r2SCAN on HSE06 geometries predicts that Li at the Al position next to Ge at the Al position in aluminum nitride (charge +1, spin 1, about C1 symmetry, nucleus: Ge with 4 N at 1.82 to 1.89 Å, part of the defect, 5.01 Å from the atom with the most spin) (remark: the ground state is unsure) has a ⁷³Ge NQCC (eQV_zz/h) of 22.5 MHz and a Voronoi spin population of the atom of 0.000 electrons.
a mean-field microkinetic model on RPBE//rev-vdW-DF2 (worse than guessing on published processes) gives thermal ALD of CuAl2 on Al-terminated θ-CuAl2(001) from [Cu(Me-amd)]2, then Al(CH3)2Cl, then H2 (doses: 10 Pa for 2 s then 100 Pa for 10 s then 100 Pa for 10 s, with 5 s purges, Me-amd: N,N'-dimethylacetamidinate) (remark: this model missed its lab check; growth from the precursor alone may be false; the precursor already loosens a ligand as it lands; the model has no sink for the precursor's carbon, so any that stays limits growth; saturation is unsure, as dense layers rebuild the surface; no growth of CuAl2, with solid C favoured; that may be false, as this functional puts deposition too far uphill; not yet steady) a net GPC (Cu, 100 °C) of 0.00 atoms/nm².